compound  system  method  remark  result
a-Ga₂O₃  Ga atom (with a share of the trapped electrons; neighbours O at 1.89, 1.91 and 2.00 Å; nearest metal Ga at 2.54 Å; 1.4 Å from the defect) at an O vacancy (charge 0; the missing O was bonded to 3 Ga; nearest metals Ga at 1.4 Å, Ga at 1.7 Å, Ga at 2.3 Å, Ga at 3.0 Å and Ga at 3.6 Å)  r²SCAN  such values missed their lab check; a learned potential made the glass  ⁷¹Ga C_Q -23.7 MHz; electric field gradient asymmetry parameter 0.82
amorphous Ga-Zn oxide (Ga:Zn = 5:1)  Ga atom (bonded to 4 O at 1.81 to 1.88 Å) (the 4th highest in coupling of 4 such), defect-free, quenched sample 6  HSE06 on r²SCAN geometries  such values missed their lab check; a learned potential made the glass  ⁷¹Ga C_Q -12.9 MHz
gallium zinc oxide (amorphous, 2 Ga per 1 Zn)  Ga atom (bonded to 5 O; to 4 O without the defect; 3.81 Å from the defect) at an O vacancy (charge 0; the missing O was bonded to 3 Ga; nearest metals Ga at 1.4 Å, Ga at 1.9 Å, Ga at 2.7 Å, Zn at 3.2 Å and Ga at 3.5 Å)  r²SCAN  such values missed their lab check; a learned potential made the glass  ⁷¹Ga C_Q 8.6 MHz; electric field gradient asymmetry parameter 0.71
non-crystalline In–Ga–Zn oxide with [In]:[Ga]:[Zn] = 1:4:1  Ga atom (bonded to 4 O at 1.81 to 1.90 Å) (the lower in coupling of 2 such), sample 5, generated by quenching, no defect introduced  HSE06 on r²SCAN geometries  such values missed their lab check; a learned potential made the glass  ⁷¹Ga C_Q 10.3 MHz
amorphous In-Ga oxide (In:Ga = 1:5)  Ga atom (bonded to 5 O and 1 H; to 6 O without the defect; 2.07 Å from the defect) at an O vacancy holding two H (charge 0; as two H on metals; the missing O was bonded to 3 Ga; nearest metals Ga at 2.0 Å, Ga at 2.1 Å, Ga at 2.5 Å, Ga at 3.4 Å and In at 3.5 Å)  HSE06 on r²SCAN geometries  such values missed their lab check; a learned potential made the glass; the sign means little, as η is near 1  ⁷¹Ga C_Q 10.8 MHz